PBEsol on rescaled r2SCAN geometries predicts that cleavage through a sheet of In on Rh sites in the (111) plane of Rh (space group Fm-3m) (4.0 In per nm² or 1 per 4 primitive cells of the plane, neutral cell, cut between atomic planes 2.19 Å apart) (remark: the same calculation in r2SCAN missed its lab check; may be of another magnetic state) has a change in the relaxed work of separation per In atom (its segregation energy from the crystal to the new surface, negative if it embrittles) of -1.26 eV and a relative change in the relaxed work of separation (from the pure crystal's) of -16.6 %.